Calculated properties

Task: estimate the binary-encounter-Bethe (BEB) theory on Hartree-Fock orbitals with an ωB97M-V threshold result for gaseous MoO2Cl(NH2) (name: amidochlorodioxomolybdenum) (remark: not checked against measurements; Hartree-Fock's electronic state may differ from DFT's).
Answer: electron-impact ionization rate coefficient (Maxwellian electrons, kT = 2 eV) 1.1e-16 m³/s, electron-impact ionization rate coefficient (Maxwellian electrons, kT = 3 eV) 1.2e-15 m³/s, electron-impact ionization rate coefficient (Maxwellian electrons, kT = 5 eV) 1e-14 m³/s and electron-impact ionization rate coefficient (Maxwellian electrons, kT = 10 eV) 6.4e-14 m³/s

Q: What does binary-encounter-Bethe (BEB) theory on Hartree-Fock orbitals with an ωB97M-V threshold give for gaseous AlBr2 (name: aluminium dibromide) (remark: not checked against measurements)?
A: The electron-impact ionization rate coefficient (Maxwellian electrons, kT = 2 eV) is 4.8e-16 m³/s, the electron-impact ionization rate coefficient (Maxwellian electrons, kT = 3 eV) is 3.5e-15 m³/s, the electron-impact ionization rate coefficient (Maxwellian electrons, kT = 5 eV) is 2e-14 m³/s and the electron-impact ionization rate coefficient (Maxwellian electrons, kT = 10 eV) is 9.3e-14 m³/s.

Task: estimate the binary-encounter-Bethe (BEB) theory on Hartree-Fock orbitals with an ωB97M-V threshold result for gaseous Si(CF3)Cl2 (name: dichloro(trifluoromethyl)silicon) (remark: not checked against measurements).
Answer: electron-impact ionization rate coefficient (Maxwellian electrons, kT = 2 eV) 1.7e-16 m³/s, electron-impact ionization rate coefficient (Maxwellian electrons, kT = 3 eV) 1.5e-15 m³/s, electron-impact ionization rate coefficient (Maxwellian electrons, kT = 5 eV) 1.1e-14 m³/s and electron-impact ionization rate coefficient (Maxwellian electrons, kT = 10 eV) 6.8e-14 m³/s

Task: estimate the binary-encounter-Bethe (BEB) theory on Hartree-Fock orbitals with an ωB97M-V threshold result for gaseous Ni(CO)2 (name: dicarbonylnickel) (remark: not checked against measurements; its ionization threshold is unsure; Hartree-Fock's electronic state may differ from DFT's).
Answer: electron-impact ionization rate coefficient (Maxwellian electrons, kT = 2 eV) 2.4e-16 m³/s, electron-impact ionization rate coefficient (Maxwellian electrons, kT = 3 eV) 1.5e-15 m³/s, electron-impact ionization rate coefficient (Maxwellian electrons, kT = 5 eV) 8.7e-15 m³/s and electron-impact ionization rate coefficient (Maxwellian electrons, kT = 10 eV) 4.7e-14 m³/s

Q: What does binary-encounter-Bethe (BEB) theory on Hartree-Fock orbitals with an ωB97M-V threshold give for gaseous AuMe(PMe3) (name: methyl(trimethylphosphine)gold) (remark: not checked against measurements; Hartree-Fock's electronic state may differ from DFT's)?
A: The electron-impact ionization rate coefficient (Maxwellian electrons, kT = 2 eV) is 7.3e-16 m³/s, the electron-impact ionization rate coefficient (Maxwellian electrons, kT = 3 eV) is 5e-15 m³/s, the electron-impact ionization rate coefficient (Maxwellian electrons, kT = 5 eV) is 3e-14 m³/s and the electron-impact ionization rate coefficient (Maxwellian electrons, kT = 10 eV) is 1.5e-13 m³/s.

Task: estimate the binary-encounter-Bethe (BEB) theory on Hartree-Fock orbitals with an ωB97M-V threshold result for gaseous BClBr (name: bromochloroboron) (remark: not checked against measurements).
Answer: electron-impact ionization rate coefficient (Maxwellian electrons, kT = 2 eV) 2.8e-16 m³/s, electron-impact ionization rate coefficient (Maxwellian electrons, kT = 3 eV) 2.1e-15 m³/s, electron-impact ionization rate coefficient (Maxwellian electrons, kT = 5 eV) 1.3e-14 m³/s and electron-impact ionization rate coefficient (Maxwellian electrons, kT = 10 eV) 6.5e-14 m³/s

Q: What does binary-encounter-Bethe (BEB) theory on Hartree-Fock orbitals with an ωB97M-V threshold give for gaseous PbOF (name: fluorooxolead) (remark: not checked against measurements; too low, as an outer core shell is left out)?
A: The electron-impact ionization rate coefficient (Maxwellian electrons, kT = 2 eV) is 7.4e-17 m³/s, the electron-impact ionization rate coefficient (Maxwellian electrons, kT = 3 eV) is 7.3e-16 m³/s, the electron-impact ionization rate coefficient (Maxwellian electrons, kT = 5 eV) is 5.6e-15 m³/s and the electron-impact ionization rate coefficient (Maxwellian electrons, kT = 10 eV) is 3.3e-14 m³/s.

Q: What does binary-encounter-Bethe (BEB) theory on Hartree-Fock orbitals with an ωB97M-V threshold give for gaseous IrCp(C2H4) (name: (cyclopentadienyl)(ethylene)iridium) (remark: not checked against measurements; Hartree-Fock's electronic state may differ from DFT's)?
A: The electron-impact ionization rate coefficient (Maxwellian electrons, kT = 2 eV) is 1.3e-15 m³/s, the electron-impact ionization rate coefficient (Maxwellian electrons, kT = 3 eV) is 7.3e-15 m³/s, the electron-impact ionization rate coefficient (Maxwellian electrons, kT = 5 eV) is 3.7e-14 m³/s and the electron-impact ionization rate coefficient (Maxwellian electrons, kT = 10 eV) is 1.7e-13 m³/s.

Task: estimate the binary-encounter-Bethe (BEB) theory on Hartree-Fock orbitals with an ωB97M-V threshold result for gaseous ZrF4(OMe2) (name: (dimethyl ether)tetrafluorozirconium) (remark: not checked against measurements; Hartree-Fock's electronic state may differ from DFT's).
Answer: electron-impact ionization rate coefficient (Maxwellian electrons, kT = 2 eV) 4.9e-17 m³/s, electron-impact ionization rate coefficient (Maxwellian electrons, kT = 3 eV) 6.8e-16 m³/s, electron-impact ionization rate coefficient (Maxwellian electrons, kT = 5 eV) 7.3e-15 m³/s and electron-impact ionization rate coefficient (Maxwellian electrons, kT = 10 eV) 5.7e-14 m³/s

Q: What does binary-encounter-Bethe (BEB) theory on Hartree-Fock orbitals with an ωB97M-V threshold give for gaseous W(CO)(PH3) (name: carbonyl(phosphine)tungsten) (remark: not checked against measurements; Hartree-Fock's electronic state may differ from DFT's)?
A: The electron-impact ionization rate coefficient (Maxwellian electrons, kT = 2 eV) is 1.6e-15 m³/s, the electron-impact ionization rate coefficient (Maxwellian electrons, kT = 3 eV) is 7.6e-15 m³/s, the electron-impact ionization rate coefficient (Maxwellian electrons, kT = 5 eV) is 3.3e-14 m³/s and the electron-impact ionization rate coefficient (Maxwellian electrons, kT = 10 eV) is 1.3e-13 m³/s.

Q: What does binary-encounter-Bethe (BEB) theory on Hartree-Fock orbitals with an ωB97M-V threshold give for gaseous Ta(NEt)F3 (name: (ethylimido)trifluorotantalum) (remark: not checked against measurements; Hartree-Fock's electronic state may differ from DFT's)?
A: The electron-impact ionization rate coefficient (Maxwellian electrons, kT = 2 eV) is 2.3e-16 m³/s, the electron-impact ionization rate coefficient (Maxwellian electrons, kT = 3 eV) is 1.9e-15 m³/s, the electron-impact ionization rate coefficient (Maxwellian electrons, kT = 5 eV) is 1.3e-14 m³/s and the electron-impact ionization rate coefficient (Maxwellian electrons, kT = 10 eV) is 7.5e-14 m³/s.

Task: estimate the binary-encounter-Bethe (BEB) theory on Hartree-Fock orbitals with an ωB97M-V threshold result for gaseous nPrCOOH (name: butyric acid) (remark: not checked against measurements).
Answer: electron-impact ionization rate coefficient (Maxwellian electrons, kT = 2 eV) 1.2e-16 m³/s, electron-impact ionization rate coefficient (Maxwellian electrons, kT = 3 eV) 1.3e-15 m³/s, electron-impact ionization rate coefficient (Maxwellian electrons, kT = 5 eV) 1.1e-14 m³/s and electron-impact ionization rate coefficient (Maxwellian electrons, kT = 10 eV) 6.8e-14 m³/s

Task: estimate the binary-encounter-Bethe (BEB) theory on Hartree-Fock orbitals with an ωB97M-V threshold result for gaseous SnMe(CF3) (name: methyl(trifluoromethyl)tin) (remark: not checked against measurements).
Answer: electron-impact ionization rate coefficient (Maxwellian electrons, kT = 2 eV) 3.5e-16 m³/s, electron-impact ionization rate coefficient (Maxwellian electrons, kT = 3 eV) 2.4e-15 m³/s, electron-impact ionization rate coefficient (Maxwellian electrons, kT = 5 eV) 1.4e-14 m³/s and electron-impact ionization rate coefficient (Maxwellian electrons, kT = 10 eV) 6.9e-14 m³/s

Q: What does binary-encounter-Bethe (BEB) theory on Hartree-Fock orbitals with an ωB97M-V threshold give for gaseous In(OAc)3 (name: tris(acetato)indium) (remark: not checked against measurements)?
A: The electron-impact ionization rate coefficient (Maxwellian electrons, kT = 2 eV) is 1.9e-16 m³/s, the electron-impact ionization rate coefficient (Maxwellian electrons, kT = 3 eV) is 2.1e-15 m³/s, the electron-impact ionization rate coefficient (Maxwellian electrons, kT = 5 eV) is 1.8e-14 m³/s and the electron-impact ionization rate coefficient (Maxwellian electrons, kT = 10 eV) is 1.2e-13 m³/s.

Task: estimate the binary-encounter-Bethe (BEB) theory on Hartree-Fock orbitals with an ωB97M-V threshold result for gaseous La(NH2)2 (name: diamidolanthanum) (remark: not checked against measurements; Hartree-Fock's electronic state may differ from DFT's).
Answer: electron-impact ionization rate coefficient (Maxwellian electrons, kT = 2 eV) 5.2e-15 m³/s, electron-impact ionization rate coefficient (Maxwellian electrons, kT = 3 eV) 1.6e-14 m³/s, electron-impact ionization rate coefficient (Maxwellian electrons, kT = 5 eV) 4.7e-14 m³/s and electron-impact ionization rate coefficient (Maxwellian electrons, kT = 10 eV) 1.4e-13 m³/s

Task: estimate the binary-encounter-Bethe (BEB) theory on Hartree-Fock orbitals with an ωB97M-V threshold result for gaseous PtOF (name: fluorooxoplatinum) (remark: not checked against measurements; its ionization threshold is unsure; Hartree-Fock's electronic state may differ from DFT's; a ground state's spin is unsure).
Answer: electron-impact ionization rate coefficient (Maxwellian electrons, kT = 2 eV) 6.6e-17 m³/s, electron-impact ionization rate coefficient (Maxwellian electrons, kT = 3 eV) 7.4e-16 m³/s, electron-impact ionization rate coefficient (Maxwellian electrons, kT = 5 eV) 6.2e-15 m³/s and electron-impact ionization rate coefficient (Maxwellian electrons, kT = 10 eV) 3.9e-14 m³/s